DFT results

ordered Ta0.5Nb1.5CN in P-6m2, #187 by PET-OMat-S (machine-learned potential) → C44 123.9 GPa, Hill-averaged Poisson ratio 0.288, longitudinal sound speed in the polycrystalline material 7.215 km/s, transverse elastic wave velocity in the polycrystal 3.940 km/s, Debye temperature from elastic wave velocities 586.5 K
Co1 Hf2 Ni6 (001) in C2/m, #12, film 11.9 angstroms in thickness by r2SCAN → surface energy γ 2.4 J/m2
CaMgNi2In4 in Amm2, (010) surface, 10.5 Å film by HSE06 (remark: doubtful: it includes the strain energy of another functional's geometry) → surface energy γ 1.0 J/m2
WAl5 in P6322, Fe substituting for Al (site 2 of 3), 1 in 40 by r2SCAN → density of states within about 0.4 eV of the Fermi energy 0.201 states/eV per atom, spin polarization around the Fermi energy -9.34 %, maximum site-projected spin moment 2.850 μB
francium astatide (110) in Pm-3m, #221, film 13.2 angstroms in thickness by HSE06 → calculated E_g 3.3 eV
K2 O6 Ru1 Sc1 in Fm-3m, #225, Sr replacing K, 1-in-8 replacement by TPSS → density of states within about 0.4 eV of the Fermi energy 0.448 states/eV per atom
Sb5 Sc1 Se3 Te6 in P1, #1, neutral Te on the Sb site (site 2 of 5), 30-atom cell, chemical potentials of the pure elements by rVV10 → formation enthalpy 0.9 eV
Li2 N2 U1 (11-20) in P-3m1, #164, film 8.6 angstroms in thickness by r2SCAN → E_vac − E_F 2.5 eV